Computed values

La8Ir4In (C2/m) / r2SCAN meta-GGA / mean Bader charge on lanthanum atoms 1.18 e / mean Bader charge on iridium atoms -1.97 e / mean Bader charge on indium atoms -1.53 e
Sc4Ni3Si (Pmm2) / r2SCAN meta-GGA / spectral width of the hyperbolic regime 0.00 eV / average interband contribution to Im(ε) in the 800–2500 nm range 36
SrYAgSeS2 (Cmcm) / r²SCAN + SOC / band gap E_g including spin-orbit coupling (r2SCAN) 1.90 eV
Zr2V4Zn3C3 (C2/c) / r2SCAN meta-GGA / Zr 4d electron count per atom (filled states) 3.1 / occupied Zr 4d band center relative to the Fermi level -2.55 eV / V 3d electron count per atom (filled states) 3.9 / occupied V 3d band center relative to the Fermi level -2.34 eV / Zn 3d electron count per atom (filled states) 9.9 / occupied Zn 3d band center relative to the Fermi level -7.13 eV
Sc2CoPt9 (P4/mmm) / r2SCAN meta-GGA / Sc 3d partial density of states at the Fermi level per eV per Sc atom 0.14 / Co 3d partial density of states at the Fermi level per eV per Co atom 0.49 / Pt 5d partial density of states at the Fermi level per eV per Pt atom 0.77
NiAgZn6 (P4/mmm) / r2SCAN meta-GGA / spectral width of the hyperbolic regime 0.00 eV / average interband contribution to Im(ε) in the 800–2500 nm range 24
Nd2ThPN5 (I4/mcm) / r²SCAN shifted to the HSE06 gap / RI (long-wavelength limit) 2.69 / electronic dielectric constant 7.22 / refractive index n (λ = 589 nm) 2.87 / long-wavelength refractive-index anisotropy 0.002 / optical birefringence at 589 nm 0.020 / direct optical absorption onset E_onset at 1 μm⁻¹ 2.35 eV
Li2Ba2BiP (P-6m2) / r²SCAN + SOC / SOC-induced valence-band spin splitting 0.00 meV / conduction-electron spin splitting 0.00 meV / conduction-band spin-splitting coefficient α 0.10 eV Å